First-principles data

| Compound | Symmetry | Method | Result | experimental value |
|---|---|---|---|---|
| BaAuAl2 | Cmcm | DFT (r2SCAN) | electron phonon coupling lambda 0.40; three lowest branches share of lambda 17 %; superconducting temperature 0.26 K; superconducting temperature anisotropic 0.31 K; superconducting temperature by McMillan's formula 0.31 K; superconducting temperature by Allen and Dynes formula 0.32 K | - |
| Ho2OsGe2 | C2/m | DFT (r2SCAN) | electron phonon coupling lambda 0.52; three lowest branches share of lambda 24 %; superconducting temperature without 4f moments 1.0 K; superconducting temperature anisotropic without 4f moments 1.2 K; superconducting temperature by McMillan's formula without 4f moments 1.2 K; superconducting temperature by Allen and Dynes formula without 4f moments 1.2 K | - |
| InPdEr | P-62m | DFT (r2SCAN) | electron phonon coupling lambda 0.69; three lowest branches share of lambda 28 %; superconducting temperature without 4f moments 2.6 K; superconducting temperature anisotropic without 4f moments 3.0 K; superconducting temperature by McMillan's formula without 4f moments 2.8 K; superconducting temperature by Allen and Dynes formula without 4f moments 2.9 K | - |
| Mg2BaGe2 | I4/mmm | DFT (r2SCAN) | electron phonon coupling lambda 0.22; three lowest branches share of lambda 25 %; superconducting temperature 0.00 K; superconducting temperature anisotropic 0.00 K; Sommerfeld coefficient with phonon enhancement 2.3 mJ/(K² mol of formula units); states of both spins at Fermi level 0.16 per eV per atom | - |
| A15 W3Si | - | DFT (r2SCAN) | electron phonon coupling lambda 0.46; three lowest branches share of lambda 11 %; superconducting temperature 0.90 K; superconducting temperature anisotropic 0.94 K; superconducting temperature by McMillan's formula 1.0 K; superconducting temperature by Allen and Dynes formula 1.0 K | superconducting temperature 1.2 K (A15) |
| CsCl-type LuHg | Pm-3m | DFT (r2SCAN) | electron phonon coupling lambda 0.43; three lowest branches share of lambda 65 %; superconducting temperature 0.22 K; superconducting temperature anisotropic 0.23 K; superconducting temperature by McMillan's formula 0.25 K; superconducting temperature by Allen and Dynes formula 0.25 K | - |
| ScZnGe | P63/mmc | DFT (r2SCAN) | electron phonon coupling lambda 0.17; three lowest branches share of lambda 12 %; superconducting temperature 0.00 K; superconducting temperature anisotropic 0.00 K; Sommerfeld coefficient with phonon enhancement 1.4 mJ/(K² mol of formula units); states of both spins at Fermi level 0.17 per eV per atom | - |
| Ti5CN4 | Immm | DFT (r2SCAN) | electron phonon coupling lambda 0.65; three lowest branches share of lambda 26 %; superconducting temperature 7.8 K; superconducting temperature anisotropic 8.1 K; superconducting temperature by McMillan's formula 8.6 K; superconducting temperature by Allen and Dynes formula 8.9 K | - |